Crystal  Symmetry  Case  Functional  Allen–Dynes log-average phonon frequency (0.1 holes/atom, r2SCAN) [meV]
Ag2BeS4Si  I-4  carriers: holes, per-atom: 0.1  r²SCAN  12.9
ordered Hg0.5Cd0.5Te  P-4m2  -  r²SCAN  4.6